First-principles data

- Ba4Cu40P16O (space group No. 1), spin polarization neglected: r²SCAN crystallographic density Dx 6.93 g/cm^3, cohesive energy (E_coh) 3.92 eV atom⁻¹, DOS at EF 0.217 per eV per atom
- Cd4Te3O11(TeO3) (space group P-1), (010) surface: r²SCAN surface energy 0.82 J/m²
- NaCl-type BaO: HSEsol calculated band gap 3.08 eV; vs lab value: band gap = 4.2 eV (single crystal)
- Sc2CuGa8 (space group No. 123): r²SCAN K0 85 GPa
- GaRuO4 (space group No. 109): HSE06 calculated minimum vertical gap between the valence and conduction bands 1.48 eV, calculated band gap including spin-orbit coupling 1.48 eV
- Tl2SeS (space group Fmmm): G0W0 with spin-orbit coupling calculated band gap 0.91 eV
- MnCu4 (space group No. 87): r²SCAN magnetization M 0.81 μ_B/atom
- SrPd3Zn2 (space group No. 191), (30-31) slab: r²SCAN electron work function 3.66 eV
- In3GaSb4 (space group No. 121), (110) slab: r²SCAN molecular H2O adsorption energy (DFT, r2SCAN) -0.56 eV
- Ti2ON2 (space group Cmc21): r2SCAN+rVV10 magnetization M 0.00 μ_B/atom
- SrTaSe3 (space group No. 194), (11-20) slab: r2SCAN+rVV10 (remark: perhaps lowered by a distortion) surface energy 0.36 J/m²
- SrSc2O4 (space group No. 63): HSE06 calculated band gap 4.47 eV
- Y4ThN5 (space group I4/m): r2SCAN+rVV10 crystallographic density Dx 7.21 g/cm^3, decomposition energy (negative if stable) 4 meV per atom, cohesive energy (E_coh) 6.76 eV atom⁻¹, DOS at EF 0.15 per eV per atom
- NpPd8 (space group No. 139), (101) slab: r²SCAN electron work function 4.60 eV
- LaBi (space group No. 225): r²SCAN formation energy per atom -1.31 eV atom⁻¹; vs lab value: formation enthalpy = -53 kcal/mol (NaCl type)
- NaB3 (space group No. 127), magnesium-on-sodium substitution: derived from HSE06, and from a hydrogen-like model (on r2SCAN's band mass), and from the study of a defect (r2SCAN, against HSE06's band edges) ionized donor formation energy with the Fermi level at the conduction band minimum 1.72 eV
- Zr3GaC4 (space group Pm-3m), (310) surface: r²SCAN surface energy 1.44 J/m²
- Ti3GeN (space group No. 63), (130) slab: r2SCAN+rVV10 surface energy 1.97 J/m²
- Ge2Te3 (space group No. 162): optB86b-vdW mean atomic volume 29.4 Å3/atom
- orthorhombic black P: derived from HSE06, and from the study of doping limits (r2SCAN+rVV10, against HSE06's band edges) energy difference between the n-type and p-type doping limits 2.82 eV
- ZnInON (space group No. 29): HSE06 calculated band gap 1.35 eV
- BaSr3Bi2O (space group No. 107): QSGW lowest direct quasiparticle bandgap at the QSGW level 1.96 eV
- KLiO (space group No. 129): HSE06 calculated minimum vertical gap between the valence and conduction bands 5.10 eV
- Sr8Hf7ZrN16 (space group No. 12): r2SCANh formation energy per atom -1.60 eV atom⁻¹